Simulation summary

formula & symmetry & system & functional & result \\
\hline
BaBiO2Cl & I4mm & - & PBEsol & softest optical mode frequency at q = 0 (negative if unstable) 73.54 cm⁻¹; mean clamped-ion dielectric constant 4.841; isotropically averaged refractive index n(λ → ∞) 2.200; birefringence n$_{∥}$ − n$_{⊥}$ relative to the optic axis -0.234 \\
MgTiSiO$_{5}$ & Cc & - & r2SCAN+D3(BJ) & softest optical mode frequency at q = 0 (negative if unstable) 81.66 cm⁻¹; mean clamped-ion dielectric constant 3.922; isotropically averaged refractive index n(λ → ∞) 1.980 \\
Mg-Pb compound Mg$_{2}$Pb$_{3}$ & R-3m & - & PBEsol & softest optical mode frequency at q = 0 (negative if unstable) 15.90 cm⁻¹ \\
Y2VSbO8 & I-4m2 & - & PET-OMAD-S (machine-learned potential) & softest optical mode frequency at q = 0 (negative if unstable) 91.89 cm⁻¹; mean κ$_{lat}$ (T = 300 K) 3.259 W/m·K; lattice thermal conductivity κ$_{⊥}$ (normal to c) at 300 K 3.009 W/m·K; κ$_{ph}$ ∥ c at 300 K 3.758 W/m·K; average κ$_{L}$ at 300 K (isotopically pure) 3.262 W/m·K \\
Ti4Si2CN & P-3m1 & - & HSE06 & softest optical mode frequency at q = 0 (negative if unstable) 125.0 cm⁻¹ \\
tin phosphide (SnP) & C2/m & - & rVV10 & softest optical mode frequency at q = 0 (negative if unstable) 51.07 cm⁻¹ \\
CsCl-type FeSi & - & biaxial ε$_{∥}$ = -2%, (110) plane & PBEsol & softest optical mode frequency at q = 0 (negative if unstable) 300.4 cm⁻¹ \\
Ti-Cd-Sn compound TiCd$_{2}$Sn & P4/mmm & - & HSE06 & softest optical mode frequency at q = 0 (negative if unstable) 92.01 cm⁻¹ \\